Calculated properties

1. amorphous HfO2 with 6.7 OH per nm², reaction MoCl5 → MoCl4* + Cl* at a full inhibitor layer of trimethoxy(propyl)silane (bound by Si(nPr)(OMe)3 + H* → SiC5H13O2* + CH4O; 2.5 per nm²), 1.19 nm² cell, gas at 10 Pa: transition-state theory on HSE06-D3(BJ)//r²SCAN+rVV10 (remark: not checked against measurements; a product has no bond to the surface, and might desorb; a surface atom is drawn up, over an unknown barrier; from a constrained structure, not a true saddle; its electronic state is in doubt; one patch of a glass that a learned potential made; with estimated vibrations) log10 of the net rate per site in s⁻¹, ignoring competing reactions (250 °C) -6.9, log10 of the net rate per site in s⁻¹, ignoring competing reactions (400 °C) -5.8, log10 of the net rate per site in s⁻¹, ignoring competing reactions (550 °C) -5.1
2. dehydrated a-SiO2 (1.4 free OH nm⁻², strained and exposed Si), reaction O-H* + Mo(PhEt)2 → O-Mo(PhEt)(PhEt·H)* (Mo(PhEt)2 = bis(ethylbenzene)molybdenum), 10 Pa gas pressure, 1.45 nm² cell: transition-state theory on r²SCAN+rVV10 (remark: this method missed its lab check on sticking probabilities; a lower path may exist; one patch of a glass that a learned potential made; the product can fall back, so it assumes a further step that takes 1 s; the slab has a lower form; with estimated vibrations) log10 of the net rate per site in s⁻¹, ignoring competing reactions (150 °C) -8.9, log10 of the net rate per site in s⁻¹, ignoring competing reactions (250 °C) -9.5, log10 of the net rate per site in s⁻¹, ignoring competing reactions (350 °C) -10.3, log10 of the net rate per site in s⁻¹, ignoring competing reactions (450 °C) -10.8
3. clean (0001) facet of Ru, reaction [C8H17O3P]H* + HfCp(NMe2)3 → [C8H17O3P]Hf(C5H5)(NMe2)2* + HNMe2 (HfCp(NMe2)3 = (cyclopentadienyl)tris(dimethylamido)hafnium) at a full inhibitor layer of octylphosphonic acid (bound by OctPO3H2 → PC8H18O3* + ½ H2; 5.7 per nm²), less one molecule per cell,, 10 Pa gas pressure, 1.57 nm² cell: transition-state theory on rev-vdW-DF2//r²SCAN+rVV10 (remark: not checked against measurements; from a constrained structure, not a true saddle; the final products' energy is unknown; the reference layer relaxed to a lower form; with estimated vibrations) log10 of the net rate per site in s⁻¹, ignoring competing reactions (150 °C) -85.8, log10 of the net rate per site in s⁻¹, ignoring competing reactions (250 °C) -70.7, log10 of the net rate per site in s⁻¹, ignoring competing reactions (350 °C) -60.5
4. amorphous Si3N4 with 4.3 NH2 and 4.3 NH per nm², reaction [C6H12BO2]* + Ru(tmm)(CO)3 → [C6H12BO2]Ru(tmm)(CO)2* + CO (Ru(tmm)(CO)3 = tricarbonyl(trimethylenemethane)ruthenium) at a full inhibitor layer of pinacolborane (bound by HBpin + H* → BC6H12O2* + H2; 1.7 per nm²), 1.16 nm² cell, gas at 10 Pa: transition-state theory on HSE06-D3(BJ)//r²SCAN+rVV10 (remark: not checked against measurements; its edge-sharing tetrahedra may be unusually reactive; one patch of a glass that a learned potential made; the slab has a lower form; with estimated vibrations) log10 of the net rate per site in s⁻¹, ignoring competing reactions (150 °C) -21.0, log10 of the net rate per site in s⁻¹, ignoring competing reactions (250 °C) -17.0, log10 of the net rate per site in s⁻¹, ignoring competing reactions (350 °C) -14.3
5. bare TiN(100), reaction MoO2Br2 → MoO2Br* + Br* at a full inhibitor layer of acetylacetone (enol) (bound by Hacac → C5H7O2* + ½ H2; 3.4 per nm²), less one molecule per cell,, 1.78 nm² cell, gas at 10 Pa: transition-state theory on optB88-vdW//r²SCAN+rVV10 (remark: not checked against measurements; from a constrained structure, not a true saddle; the adsorbed precursor is ionized, so this holds only at about one per cell; the top may be a constrained point on the way into the layer; with estimated vibrations) log10 of the net rate per site in s⁻¹, ignoring competing reactions (550 °C) 3.2
6. bare W(110), reaction [C5H8N]* + Hf(NMe2)4 → NMe2* + [C5H8N]Hf(NMe2)3* (Hf(NMe2)4 = tetrakis(dimethylamido)hafnium) at a full inhibitor layer of pentanenitrile (bound by BuCN → C5H8N* + ½ H2; 2.7 per nm²), 1.48 nm² cell, gas at 10 Pa: transition-state theory on optB88-vdW//r²SCAN+rVV10 (remark: not checked against measurements; the product can fall back, so it assumes a further step that takes 1 s; the top may be a constrained point on the way into the layer; with estimated vibrations) log10 of the net rate per site in s⁻¹, ignoring competing reactions (150 °C) -22.0, log10 of the net rate per site in s⁻¹, ignoring competing reactions (250 °C) -21.6, log10 of the net rate per site in s⁻¹, ignoring competing reactions (350 °C) -21.3
7. clean (111) facet of Cu, reaction AlEt3 → C6H14Al* + H* (by C-H scission; AlEt3 = triethylaluminium) at a full inhibitor layer of aniline (bound by aniline → C6H6N* + ½ H2; 5.4 per nm²), 10 Pa gas pressure, 1.48 nm² cell: transition-state theory on r²SCAN+rVV10 (remark: not checked against measurements; from a constrained structure, not a true saddle; the final products' energy is unknown; with estimated vibrations) log10 of the net rate per site in s⁻¹, ignoring competing reactions (150 °C) -43.0, log10 of the net rate per site in s⁻¹, ignoring competing reactions (250 °C) -35.0, log10 of the net rate per site in s⁻¹, ignoring competing reactions (350 °C) -29.5
8. bare Mo(110), reaction MoO2Cl2 → MoO2Cl* + Cl* at a full inhibitor layer of octylphosphonic acid (bound by OctPO3H2 → PC8H18O3* + ½ H2; 5.9 per nm²), 1.54 nm² cell, gas at 10 Pa: transition-state theory on optB88-vdW//r²SCAN+rVV10 (remark: not checked against measurements; from a constrained structure, not a true saddle; its electronic state is in doubt; the final products' energy is unknown; the inhibitors move aside, over an unknown barrier; the top may be a constrained point on the way into the layer; with estimated vibrations) log10 of the net rate per site in s⁻¹, ignoring competing reactions (250 °C) -62.7, log10 of the net rate per site in s⁻¹, ignoring competing reactions (400 °C) -48.9, log10 of the net rate per site in s⁻¹, ignoring competing reactions (550 °C) -40.1